{"formula": "Si(100)-(2×1), with one H on each dimer atom", "case": "F atom (in C5H3F6O2; bonded to C; one of 6 alike) of reacted hexafluoroacetylacetone (enol) (turned into C5H3F6O2 (with H from the slab, on Si)), coverage 0.85 per nm²", "xc": "r²SCAN ΔSCF on r²SCAN+rVV10 geometries", "remark": "not checked against measurements; other products may be lower", "F 1s binding energy shift relative to F bonded to C in gas-phase hexafluoroacetylacetone (1.34 Å from its heavy neighbor) [eV]": -1.85, "initial-state part of the F 1s shift (relative to F bonded to C in gaseous Hhfac, 1.34 Å from its heavy neighbour) [eV]": -1.00, "final-state (screening) part of the F 1s shift (relative to F bonded to C in gaseous Hhfac, 1.34 Å from its heavy neighbour) [eV]": -0.85}
{"formula": "CCHCCHCH(C)O* → CCHCCCH(C)O* + H* on Ru(10-15)", "xc": "rev-vdW-DF2", "remark": "this method missed its lab check", "activation energy (E_a) relative to the adsorbed reactant state [eV]": 0.85}
{"formula": "bare Cu(111)", "case": "MoCl5 adsorbed, 0.88 nm² cell", "xc": "transition-state theory on rev-vdW-DF2//r²SCAN+rVV10", "remark": "this method missed its lab check on desorption", "activation energy for molecular desorption from the Arrhenius equation at 250 °C [eV]": 2.53, "decadic logarithm of the molecular desorption rate constant in s⁻¹ at 150 °C": -12.6, "decadic logarithm of the molecular desorption rate constant in s⁻¹ at 250 °C": -6.9, "decadic logarithm of the molecular desorption rate constant in s⁻¹ at 350 °C": -3.0, "decadic logarithm of the molecular desorption rate constant in s⁻¹ at 450 °C": -0.2}
{"formula": "the first transition state in the aqueous cleavage of the Si-O bond of Si(C3H7)(OH)2-OSiH3 (a cluster model of a low-k film or a silane's monolayer) by acid hydrolysis with H3O⁺", "case": "3 further explicit waters, etchant at 1 mol/L, associative path; at this point: Si-O forms and 2 H transfers", "xc": "ωB97M-V/SMD//B3LYP-D4", "bond order (Wiberg) of the Si–O linkage to the departing fragment": 0.46, "IAO net charge q(Si) of the central atom [e]": 1.78, "net atomic charge of the leaving O from IAO population analysis [e]": -0.87, "Wiberg bond order of the Si–O bond being formed": 0.33}
{"formula": "bixbyite In2O3", "case": "O self-interstitial complexed with In-site Si (O_i–Si_In), charge -1, on the In site with 6 O at 2.13 to 2.23 Å, atom: O with 1 Si at 1.63 Å and 3 In at 2.15 to 2.37 Å, part of the defect", "xc": "PBEsol ΔSCF on r²SCAN geometries", "remark": "such values missed their lab check", "O 1s core-electron binding energy shift (ΔCEBE) relative to the pristine lattice [eV]": -0.07}
{"formula": "amorphous Al2O3 with 7.2 OH per nm²", "case": "reaction O-[C3H9Si]* + Ru(EtCp)2 → O-Ru(EtCp)* + [C3H9Si]EtCp (Ru(EtCp)2 = bis(ethylcyclopentadienyl)ruthenium) at a full inhibitor layer of (dimethylamino)trimethylsilane (bound by SiMe3(NMe2) + H* → SiC3H9* + C2H7N; 2.7 per nm²), less one molecule per cell,, 1.11 nm² cell, gas at 10 Pa", "xc": "transition-state theory on optB88-vdW//r²SCAN+rVV10", "remark": "not checked against measurements; one patch of a glass that a learned potential made; the slab has a lower form; with estimated vibrations", "log₁₀ of the net reaction rate per surface site (s⁻¹) at 150 °C, side reactions ignored": -34.0, "log₁₀ of the net reaction rate per surface site (s⁻¹) at 250 °C, side reactions ignored": -26.8, "log₁₀ of the net reaction rate per surface site (s⁻¹) at 350 °C, side reactions ignored": -22.0}
{"formula": "H-passivated Si(001)-(2×1) with −1.5% biaxial in-plane strain", "case": "reaction Sn (second layer) + Si (top layer) → Sn (top layer) + Si (second layer) (direct exchange between the top two layers; the two bonded atoms swap places directly, with no adatom or vacancy to help), 2.29 nm² surface cell", "xc": "transition-state theory on r²SCAN+rVV10", "remark": "not checked against measurements", "log10 of the rate constant in s⁻¹ at 400 °C": -8.4, "log10 of the rate constant in s⁻¹ at 600 °C": -3.3, "log10 of the rate constant in s⁻¹ at 800 °C": -0.1, "log10 of the rate constant in s⁻¹ at 1000 °C": 2.1}
{"formula": "amorphous InGaZnO4 with 6.9 OH per nm²", "case": "surface O atom (bonded to Zn and Ga, and to Si of the adsorbate; 0.4 Å below the adsorbate-free surface's top heavy atom) beside reacted SiHCl3 (split into Cl2HSi (on O) and Cl (on Ga)), coverage 0.86 per nm²", "xc": "r²SCAN ΔSCF on r²SCAN+rVV10 geometries", "remark": "its lab check passed, but had no case like this; one small patch, and a learned potential made the glass; the surface is metastable, as it has a lower form; other products may be lower", "O 1s core ionization energy (relative to the vacuum level of the surface with no adsorbate, calibrated using one experimental peak) [eV]": 536.65, "O 1s CLS relative to the substrate component [eV]": 2.10, "ΔBE_initial(O 1s) vs. substrate peak [eV]": 1.17, "final-state (screening) contribution to the O 1s binding energy shift from the substrate line [eV]": 0.93}
{"formula": "Ruddlesden-Popper Sr4Ti3O10", "case": "(001) film at +2% biaxial strain, space group Aea2, the ideal Ruddlesden-Popper cell's axes a ≤ b, single domain at 0 K and fixed strain", "xc": "LDA", "remark": "the same calculation in r2SCAN+rVV10 missed its lab check; the cell is polar, so this may be a frozen ferroelectric's response", "cross-plane relative permittivity ε_r from the D–E chord between ±1 MV/cm": 28.5, "induced out-of-plane polarisation at a field of 1 MV/cm [μC/cm2]": 2.43, "stored energy density U (E = 1 MV/cm, out of plane) [J/cm³]": 1.21}
{"formula": "gas-phase reaction MoO2Cl2 + HCOOH → MoO2(HCOO)Cl + HCl", "xc": "ωB97M-V//ωB97X-D3(BJ)", "ratio of the Eckart tunneling-corrected to the uncorrected rate constant for the highest TS at 100 °C": 1, "ratio of the Eckart tunneling-corrected to the uncorrected rate constant for the highest TS at 200 °C": 1, "ratio of the Eckart tunneling-corrected to the uncorrected rate constant for the highest TS at 300 °C": 1, "ratio of the Eckart tunneling-corrected to the uncorrected rate constant for the highest TS at 400 °C": 1}
{"formula": "gaseous AsF5", "case": "name: arsenic pentafluoride", "xc": "ωB97M-V//ωB97X-D3(BJ)", "remark": "unsure, as CCSD(T) disagrees; the double hybrid and the other functionals disagree", "vertical ionization energy [eV]": 15.32}
{"formula": "O in place of one Si atom 1.9 Å below the Si-terminated NbSi2(10-12) surface", "case": "O relaxes off the site", "xc": "rev-vdW-DF2", "remark": "this method missed its lab check on pure metals; metastable, as a structure with a displaced host atom lies lower", "substitution energy of O for Si (O referenced to gas-phase H2O minus H2, Si to solid Si) [eV]": 1.44, "segregation energy E_seg with respect to the same type of site at a depth of 4.1 Å (negative if this site is favoured) [eV]": -1.15}
{"formula": "H interstitial in an amorphous In-Zn mixed oxide (In:Zn = 1:1 by moles of metal)", "case": "Fermi level at the conduction band edge, relative to ½H2", "xc": "HSE06 (relaxed in HSE06)", "remark": "a learned potential made the glass; not checked against measurements", "std. dev. over samples of E_f at the most stable site, charge +1 [eV]": 0.13, "s.d. across samples of the lowest-energy-site defect formation energy (charge state -1, hydride-only data for charge state -1) [eV]": 0.22}
{"formula": "baddeleyite (ZrO2)", "case": "O-site C (C_O), charge +1, spin 1/2, on the O site with 3 Zr at a mean 2.09 Å, about C1 symmetry, nucleus: Zr with 7 O at 2.04 to 2.31 Å, 3.22 Å from the atom with the most spin", "xc": "DD-PBE0 on HSE06 geometries", "remark": "this charge is never the stable one; the isotropic part is numerically unsure by about 3 MHz; the isotropic part lacks core polarization", "⁹¹Zr isotropic hyperfine coupling constant [MHz]": -12.1}
{"formula": "amorphous HfO2 surface at a coverage of 6.7 OH per nm²", "case": "surface Hf atom (bonded to 6 O; 3.3 Å below the surface's top heavy atom; one of 4 alike)", "xc": "r²SCAN on r²SCAN+rVV10 geometries", "remark": "one small patch, and a learned potential made the glass", "ground-state QTAIM charge of Hf [e]": 2.60, "Hf Bader charge (core-hole state, incl. hole charge) [e]": 2.74, "highest minus lowest initial-state Hf 4f7/2 core-level shift (CLS) among like atoms [eV]": 0.08}
{"formula": "amorphous SiO2 surface with 4.1 OH nm⁻²", "case": "etch step (*O)3Si(OH) + H2O(g) → (*O)2Si(OH)2 + *OH (H2O breaking the Si-O back bond), Si site with initial Si–O bond lengths of 1.60, 1.63, 1.64 and 1.64 Å, cell area 1.45 nm²", "xc": "r²SCAN+rVV10", "remark": "one patch of a glass that a learned potential made; one site of one small amorphous model; the surface is metastable, as it has a lower form", "zero-point vibrational energy correction to the barrier from the adsorbed state [eV]": -0.08, "ZPE(TS) − ZPE(separated reactants) [eV]": 0.03, "zero-point vibrational energy correction to the adsorption energy before reaction [eV]": 0.11, "zero-point energy correction to the reaction energy, from separated reactants to product [eV]": 0.08}
{"formula": "near-interface V_O at the 4H-SiC(1-100)/SiO2 interface", "case": "2-coordinated site (all Si) in amorphous SiO2, 0.3 Å away from interface 2", "xc": "HSE", "remark": "one site in one model", "net spin magnetic moment in charge state +1 [Bohr magnetons]": 1, "R_min(Si-Si) across the vacancy (charge +1) [Å]": 2.98, "largest Hirshfeld atomic magnetic moment, on Si, in charge state +1 [Bohr magnetons]": 0.30}
{"formula": "3C-SiC", "sg": "F-43m", "case": "Si-site Nb (Nb_Si), q = +1, n_def = 1 × 10²⁰ cm⁻³, no scattering by free carriers", "xc": "HSE06 (partly with r²SCAN force constants) + T-matrix and Boltzmann transport", "remark": "the same calculation in r2SCAN missed its lab check on dopants that give free carriers; the defect's scattering is probably a little low; may not be converged in the phonon mesh; from a small supercell, whose images affect the defect strongly", "κ_lat(200 K) [W/m-K]": 291, "κ_lat(400 K) [W/m-K]": 173, "κ_lat(600 K) [W/m-K]": 126}
{"formula": "uncharged aqueous species [Sn(H3SiO4)(OH)3(H2O)2]", "case": "distorted octahedral, singlet, ligand bound by 1 O, protonated at O ×3; ligand, in any protonation state: silicate", "xc": "ωB97M-V/SMD//B3LYP-D4 with no outer waters", "Wiberg bond index (WBI) for Sn–O(ligand)": 0.53, "minimum tin–hydroxide Wiberg bond index": 0.56, "max Wiberg BO for Sn–hydroxo bonds": 0.62, "minimum tin–water Wiberg bond index": 0.27, "highest WBI among the Sn–H2O bonds": 0.28}
{"formula": "Au-for-Ta substitution in amorphous Ta36Si14N50", "case": "average over sites", "xc": "PBEsol on r²SCAN geometries", "remark": "not checked against measurements; a learned potential made the glass; the glass settled further at some sites; only 1 site gave a value", "E_sub with μ_Au and μ_Ta set to the bulk elements [eV]": 2.82}
{"formula": "polar orthorhombic (Pca21) Hf0.25Zr0.75O2 with Y on 12.5% of the cation sites and compensating vacancies on 3.12% of the O sites", "case": "stress-free, one Zr21Hf7Y4O62 SQS, monodomain, 1 = long axis, 3 = polarization direction with fluorite as the nonpolar reference", "xc": "LDA", "remark": "not checked against measurements; a more distorted form of the stress-free polar phase is lower", "C11 [GPa]": 349, "C22 [GPa]": 392, "C33 [GPa]": 372, "C23 [GPa]": 142, "C13 [GPa]": 124, "C12 [GPa]": 158}
{"formula": "gas-phase reaction Te(NEt2)2 + NH3 → Te(NH2)(NEt2) + HNEt2", "xc": "CCSD(T)//PBE0-D3(BJ)", "remark": "not checked against measurements; the barrier from the reactants' complex may be much higher", "ΔH^‡ at 298 K for one step, referenced to isolated reactants [kJ/mol]": 75.9}
{"formula": "C2H4 on the (0001) surface of cobalt", "xc": "optB88-vdW//rev-vdW-DF2", "remark": "the same calculation in rev-vdW-DF2 missed its lab check", "adsorption energy (negative values indicate binding) [eV]": -1.04, "formation energy relative to CH4(g) and H2(g) [eV]": 1.27}
{"formula": "Hacac adsorbed on Al/Sc-terminated Al3Sc(111)", "case": "Hacac: acetylacetone (enol)", "xc": "RPBE//rev-vdW-DF2", "remark": "the same calculation in rev-vdW-DF2 missed its lab check", "adsorption energy (negative values indicate binding) [eV]": -0.17, "energy of formation from CH4(g), H2O(g) and H2(g) [eV]": 5.94}
{"formula": "ZrHfO4", "sg": "P21", "case": "Hf-site Cu (Cu_Hf), alloy with an ordered atomic arrangement", "xc": "G0W0 from r²SCAN + r²SCAN relaxation energies", "remark": "less sure for a partly filled d or f shell; the host's gap may be too narrow; not converged with the cell's size; not checked against measurements", "ε(2-/3-) − E_v [eV]": 4.33}
{"formula": "TiN(111)–orthorhombic Hf0.5Zr0.5O2–TiN(111) sandwich structure with its oxygen content raised by 5.6 atoms/nm²", "case": "Ti atom (bonded to 3 N at 2.08 to 2.12 Å, 1 H at 2.14 Å and 3 O at 2.20 to 2.44 Å; bonded to the added H; in the electrode's outer plane that the polarization points away from) at interstitial H (2.2 Å into the orthorhombic Hf0.5Zr0.5O2 from the electrode's outer plane that the polarization points away from) in a stack", "xc": "r²SCAN", "remark": "one small model of the interface; the oxide has a head-to-head domain wall", "ground-state QTAIM charge of Ti [e]": 1.77}
{"formula": "the reaction SiCl3CH3* → SiCl2CH3* + Cl* on Si-terminated tetragonal MoSi2(112)", "xc": "RPBE//rev-vdW-DF2", "remark": "not checked against measurements", "reaction energy for separately adsorbed reactants and products [eV]": -1.17}
{"formula": "the gas-phase dissociative ionization e⁻ + Si(OMe)3(O2CH) → Si(OMe)2(O2CH)⁺ + OCH3 + 2 e⁻", "xc": "r²SCAN-D4//ωB97X-D3(BJ)", "remark": "not checked against measurements", "0 K thermochemical threshold energy [eV]": 10.80}
{"formula": "gas-phase dissociation MoCl5(NMe3)⁻ → MoCl4(NMe3) + Cl⁻", "xc": "ωB97M-V//ωB97X-D3(BJ)", "remark": "not checked against measurements; far from the other functionals", "dissociation energy (T = 0 K) [eV]": 1.95}
{"formula": "Si0.5Ge0.5(100), with OH on each dimer's Si and H on its Ge, on alternate sides of the row", "case": "surface Si atom (bonded to O and 3 Ge; 1.5 Å below the surface's top heavy atom)", "xc": "PBEsol ΔSCF on r²SCAN+rVV10 geometries", "remark": "one random arrangement of the alloy", "Si 2p3/2 binding energy (referenced to the vacuum level, calibrated to one measured line) [eV]": 104.60, "Si 2p3/2 CLS relative to the substrate component [eV]": 0.83}
{"formula": "the gas-phase reaction Zn(tBu)2 → ZnH(tBu) + Me2C=CH2", "xc": "PBE0-D3(BJ)", "imaginary frequency of the transition state (absolute value) [cm⁻¹]": 900, "C-H distance of the breaking bond at the TS [Å]": 1.612, "Zn-C distance of the breaking bond at the TS [Å]": 2.089, "TS Zn-H bond distance (bond being made) [Å]": 1.674}
{"formula": "amorphous In-Ga-Zn oxide (In:Ga:Zn = 1:1:4)", "case": "Zn atom (bonded to 4 O; 3.60 Å from the defect) at an O vacancy (charge 0; the missing O was bonded to 2 Ga and 1 Zn; nearest metals Ga at 1.4 Å, Ga at 1.6 Å, Zn at 1.7 Å, Ga at 3.1 Å and Ga at 3.5 Å)", "xc": "LAK on r²SCAN geometries", "remark": "such values missed their lab check; a learned potential made the glass", "electric quadrupole interaction constant C_Q(⁶⁷Zn) [MHz]": -13.8}